Computed values

compound, space group, system, theory, result, observed
Au₂InBi intermetallic, P4/mmm, uniaxial strain ε = -0.75% along [100], PET-MAD-S 1.6 (machine-learned potential), mean atomic volume 24.4 Å³ per atom, -
barium palladium nickel antimonide (Ba₂PdNiSb₂), P6̄m2, -, PBEsol, DOS near EF (about ±0.2 eV) 0.893 states/eV per atom; spin polarization P close to the Fermi level -10.64 %; Hill shear modulus 21.53 GPa; E_VRH 57.39 GPa; elastic modulus C11 100.9 GPa; elastic modulus C12 69.80 GPa, -
niobium fluoride (NbF₅), P4/n, at p = 6 GPa, EV93, effective mass of electrons 2.75 m_e, -
MnFeIr₂Co₂Pb₂, P4̄m2, in the MnFeIr₂Co₂Ga₂ lattice, PBEsol+DMFT, largest long-lived d-shell local moment in the paramagnetic state 3.548 μ_B; instantaneous d-shell moment (maximum over sites) 3.700 μ_B, -
akimotoite (MgSiO₃), R3̄, -, B3LYP, strong-absorption onset (α = 10 μm⁻¹) 9.121 eV; optical reflectivity at a wavelength of 589 nm 6.055 %; n at 589 nm 1.653; Im(ñ) at 589 nm 0.000; n at 193 nm 1.759; Im(ñ) at 193 nm 0.000, "MgSiO3 (clinoenstatite): refractive index 1.66 (at 589 nm, single listed index)"
PdAuCu₂In₈ intermetallic, I4/mmm, -, PET-OMat-S (machine-learned potential), "elastic modulus C44 24.35 GPa; Voigt-Reuss-Hill Poisson ratio ν_VRH 0.318; speed of sound (longitudinal, polycrystalline) 3.300 km s⁻¹; S-wave velocity of the polycrystalline material 1.707 km s⁻¹; Debye temperature from elastic wave velocities 200.8 K", -
Ta4Nb5, P-3m1, -, r²SCAN, mean atomic volume 18.0 Å³ per atom, -
LaCoH5, Immm, at 8 GPa, r²SCAN, largest H–ligand distance in the first coordination shell 1.857 Å; volume change -7.753 %, -
LaGa₂ intermetallic, P6/mmm, "uniaxial strain ∥ [11̄00]: +2%, transverse dimensions constant", HSE06, DOS near EF (about ±0.2 eV) 0.397 states/eV per atom; mean carrier speed at the Fermi energy 6.238 10⁵ m/s; E_strain 4.971 meV/atom; uniaxial stress σ (positive in tension) 3.244 GPa, -
magnesium mercury zinc telluride (MgHg₂Zn₃Te₆), Pmm2, at p = 4 GPa, HSE06, theoretical Eg 1.61 eV, -
cesium cobalt sulfide (CsCoS₂), Immm, -, r²SCAN, mean atomic volume 29.3 Å³ per atom, -
BaSrPb intermetallic, P4/nmm, -, r²SCAN, ΔEf -0.72 eV atom⁻¹, -
potassium cobalt bromide (KCoBr₃), P6₃/mmc, NM calculation, r2SCAN+rVV10, DOS near EF (about ±0.2 eV) 1.068 states/eV per atom, -
beryllium osmium germanide (Be₄OsGe), F4̄3m, -, optPBE-vdW, DOS near EF (about ±0.2 eV) 0.181 states/eV per atom, -
zirconium tin selenide (ZrSnSe₄), -, "2D slab, biaxial in-plane strain ε = +0.5%", r2SCAN+rVV10, DOS near EF (about ±0.2 eV) 0.126 states/eV per atom, -
Ge3Cl4Br2, P-3m1, -, r2SCAN+rVV10, effective mass of electrons 0.56 m_e, -